Formula & Space group & Theory & Bulk modulus [GPa] & observed \\
\hline
ordered Mg$_{0.25}$Zn$_{0.75}$Pd & P4/mmm & DFT-r2SCAN & 143 & - \\
Ca$_5$Cu$_2$Sn$_5$ & Immm & DFT-r2SCAN & 50 & - \\
MgV4Rh5 & P4/mmm & DFT-r2SCAN & 197 & - \\
KIO4 & I41/a & DFT-r2SCAN & 26 & - \\
ATO-type aluminum orthophosphate & - & DFT-r2SCAN & 18 & AlPO4 (berlinite, P3121): bulk modulus = 36 GPa (single crystal, isothermal, pressure derivative assumed 4, static compression) \\
Co3NiAl4 & P4/mmm & DFT-r2SCAN & 178 & - \\
zinc silicate & I$\bar{4}$2m & DFT-r2SCAN & 113 & - \\
Fe2CoGa & F-43m & DFT-r2SCAN & 173 & - \\
YIn(BO3)2 & R-3 & DFT-r2SCAN & 160 & - \\
Ti$_4$Ge$_2$CN & P$\bar{3}$m1 & DFT-r2SCAN & 175 & - \\
ScTi$_3$Rh$_{12}$ & P4/mmm & DFT-r2SCAN & 238 & - \\
Y$_5$Rh$_4$Ir & P4/mmm & DFT-r2SCAN & 121 & - \\
TlPt2Se3 & P-3m1 & DFT-r2SCAN & 32 & - \\
Ba5Sr5In2 & C2/m & DFT-r2SCAN & 13 & - \\
NiMnPdS$_4$ & Imma & DFT-r2SCAN & 98 & - \\
TiV2B4 & Immm & DFT-r2SCAN & 277 & - \\
H3PO4 & P21/c & r²SCAN+rVV10 & 20 & - \\
MgCoRu$_2$C & P4/mmm & DFT-r2SCAN & 207 & - \\
NbPdSi & Pnma & DFT-r2SCAN & 209 & - \\
Nd$_3$NiGa$_{10}$ & Pmmm & DFT-r2SCAN & 86 & - \\
V$_3$MoS$_8$ & Cm & r²SCAN+rVV10 & 53 & - \\
SrAgAu$_2$Ga & I$\bar{4}$m2 & DFT-r2SCAN & 73 & - \\
CaBi2SnO6 & R3 & DFT-r2SCAN & 78 & - \\
Zr$_6$PdGe$_2$ & P$\bar{6}$2m & DFT-r2SCAN & 124 & - \\
C18H12O14Y2 & P-1 & r²SCAN+rVV10 & 34 & - \\
CrFeP$_2$ & Pmc2$_1$ & DFT-r2SCAN & 148 & - \\
LaZrTiIr$_2$ & I$\bar{4}$m2 & DFT-r2SCAN & 136 & - \\
AlCrRhO$_6$ & P4$_2$nm & DFT-r2SCAN & 239 & - \\
BaSrPd$_2$As$_4$ & Amm2 & DFT-r2SCAN & 73 & - \\
bismuth indate & Pnma & DFT-r2SCAN & 148 & - \\
ZrCrSi$_2$ & Pbam & DFT-r2SCAN & 136 & - \\
Fe2IrPt9 & P4/mmm & DFT-r2SCAN & 262 & - \\